Calculated properties

WS2, sheet, uniaxial strain of +3% parallel to the shortest primitive vector by PBE0@PBE => IP 6.29 eV
TiKPCl in R3m, No. 160, -3% [0001] uniaxial strain by PET-OMat-S (machine-learned potential) => strain-induced change in total energy 3.796 meV/atom, σ_uniaxial (tensile > 0) -1.718 GPa
TiCa2SiO6 in P4/mmm, No. 123, P4/mmm ordering, 33% unlike pairs by GGA-PBE => ΔE vs. Fm-3m order 56.62 meV/atom
MnVLa2S6 in Fm-3m, No. 225 by GGA-PBEsol (remark: not the ground state) => net magnetic moment μ 0.51 μ_B/atom
C15 Laves phase BaPd2 in Fd-3m, +0.8% biaxial strain in the (001) plane by r²SCAN => strain-induced change in total energy 0.608 meV/atom, mean in-plane stress σ∥ (positive = tensile) 0.625 GPa
SiGe3 in P3m1, No. 156, (0001) in-plane biaxial strain of -0.75% by GFN1-xTB (tight binding) => calculated energy band gap 0.20 eV
tetragonal BiOI in P4/nmm, No. 129 by GGA-PBE => calculated direct gap Eg,dir 1.864 eV; vs measured: smallest direct gap 1.94 eV (298 K, optical absorption)
Co3GeSnS2 in R-3m, -1.5% biaxial strain in the (0001) plane, other dimensions held by GGA-PBEsol => calculated energy band gap 0.00 eV
NaBiZr2O6 in P4mm by GGA-PBE (remark: without LO-TO splitting) => highest phonon wavenumber at q = 0 (without LO–TO splitting) 758 cm^-1
Nb2PbS in Imm2 by GGA-PBE => calculated energy band gap 0.00 eV
ZnSiN2 in P3m1, No. 156 by PET-OMat-S (machine-learned potential) => stiffness matrix element C44 72.78 GPa, ν_VRH 0.267, polycrystalline P-wave velocity 7.744 km s⁻¹, transverse acoustic velocity vT in polycrystalline form 4.367 km s⁻¹, Debye temperature derived from elastic moduli 654.7 K
AlNi in R-3m, No. 166 by DFT-LDA => DOS near EF (about ±0.2 eV) 0.371 states/eV per atom, average electron speed at the Fermi level 6.695 10⁵ m/s
PtTe2 in P-3m1, No. 164, (10-10) plane strained biaxially by +2%, remaining dimensions unchanged by DFT-LDA (remark: doubtful) => average electron speed at the Fermi level 5.272 10⁵ m/s
Cr2CaPAs in P3m1, No. 156, pressure: 4 GPa by GGA-PBE => DOS near EF (about ±0.2 eV) 0.852 states/eV per atom, spin polarisation in the vicinity of the Fermi level 0.81 %, maximum atom-resolved spin moment 2.334 μB
Mn2SeTe in P-6m2, No. 187, (0001) in-plane biaxial strain of -1.2% by GGA-PBEsol => maximum atom-resolved spin moment 3.942 μB
TiZrHfO6 in P3m1, No. 156 by MACE-MPA-0 (machine-learned potential) => lowest Γ-point phonon frequency excluding acoustic modes (imaginary reported as negative) -90.11 cm^-1
PbGe2C in R3m, No. 160, (11-20) in-plane biaxial strain of -1.6% by GGA-PBEsol => DOS near EF (about ±0.2 eV) 0.092 states/eV per atom, strain-induced change in total energy 5.502 meV/atom, mean in-plane stress σ∥ (positive = tensile) -2.673 GPa
GaScN2 in R-3m, No. 166 by GGA-PBEsol (remark: doubtful: it includes the strain energy of another functional's geometry) => formation energy from the elements -1.11 eV atom⁻¹
Pb2Cs2Cl3Br3 in P-4m2, No. 115, (001) plane strained biaxially by +2%, remaining dimensions unchanged by PET-MAD-S 1.6 (machine-learned potential) => strain-induced change in total energy 5.450 meV/atom, mean in-plane stress σ∥ (positive = tensile) 1.021 GPa
PdAuAgIn in F-43m by r²SCAN => DOS near EF (about ±0.2 eV) 0.295 states/eV per atom, average electron speed at the Fermi level 12.47 10⁵ m/s
AlGaAsSb in Pmm2, No. 25 by GGA-PBEsol => D_calc 4.735 g cm⁻³, ⟨dNN⟩ 2.524 Å, cell parameter a 4.174 Å, cell parameter along the b axis 4.175 Å, lattice parameter c 5.905 Å, average distance from the As site to its 4 nearest neighbors 2.496 Å
H2NbBiO6 in R-3 by GGA-PBEsol (remark: doubtful) => hole conductivity effective mass (directional harmonic mean) 0.914 m_0
NiAs-type MgSe in P63/mmc, No. 194 by GGA-PBEsol => formation energy from the elements -1.26 eV atom⁻¹; vs measured: MgSe (phase not stated): formation enthalpy -65.2 kcal/mol, or -1.41 eV/atom (298 K)
GeSn4 in R-3m, No. 166 by MACE-MPA-0 (machine-learned potential) => bulk modulus B 36 GPa
SnGeS2 in R-3m, No. 166 by GGA-PBE => D_calc 4.741 g cm⁻³, ⟨dNN⟩ 2.785 Å, cell parameter a 3.977 Å, lattice parameter c 19.60 Å, average distance from the S site to its 6 nearest neighbors 2.819 Å
TaTi2ReS8 in P2/m by DFT-LDA (remark: doubtful: it includes the strain energy of another functional's geometry) => formation energy from the elements -1.14 eV atom⁻¹
LaGaO3 in Imma by GGA-PBEsol (remark: doubtful: it includes the strain energy of another functional's geometry) => energy per atom referenced to the R-3c structure -0.63 meV/atom
TiCs2Cl3Br3 in R3m, No. 160, pressure: 4.5 GPa by GW (G0W0 from PBE) => calculated energy band gap 3.48 eV
CdPbS2 in R-3m, No. 166 by PET-OMAD-S (machine-learned potential) => bulk modulus B 68 GPa
AuYOS in P3m1, No. 156 by HSE06@PBE => calculated energy band gap 1.19 eV
BiKO2 in R-3m, No. 166 by GGA-PBE => calculated energy band gap 0.95 eV
SnTiBa2O6 in P4/mmm, No. 123, (100) plane strained biaxially by +1.6%, remaining dimensions unchanged by GGA-PBEsol => strain-induced change in total energy 7.478 meV/atom, mean in-plane stress σ∥ (positive = tensile) 5.694 GPa